First-principles data

Au₂CdSe₂ [C222, #21] was studied in DFT-HSE06, where its calculated smallest direct band-gap energy Eg,dir equals 1.19 eV.
MoCoCl₆ [P1, #1] was studied in r2SCAN+U+rVV10, where its D_calc equals 3.23 g/cm³ and its formation energy ΔEcp relative to the most competing phases equals 5 meV/atom.
Within PBEsol+DMFT at 600 K, paramagnetic, dipotassium ferrate [Fd-3m, #227] (double counting: following, kelvin: 600) is found to have a DMFT band gap in the paramagnetic phase of 1.0 eV, a maximum single-axis long-lived local moment of the paramagnetic phase from DMFT of 1.6 μB and a largest unscreened (instantaneous) local moment along one axis within DMFT of 2.22 μB.
Within DFT-r2SCAN, AlInSiSe₄ [I-4, #82] is found to have a cell volume per atom of 28 Å3/atom.
Within DFT-r2SCAN, Sr2MnZrO6 [R-3] is found to have a D_calc of 5.61 g/cm³, a formation energy ΔEcp relative to the most competing phases of -2 meV/atom and a cohesion energy of 6.07 eV/atom.
PSI₃ [P2₁/m, #11] was studied in r2SCAN+rVV10, where its calculated electronic band gap equals 1.5 eV.
K2PtBi [Cmcm] was studied in DFT-r2SCAN, where its cell volume per atom equals 32 Å3/atom.
Within r2SCANh, CuTiKAs₂ [I-4m2, #119] is found to have a cell volume per atom of 23 Å3/atom.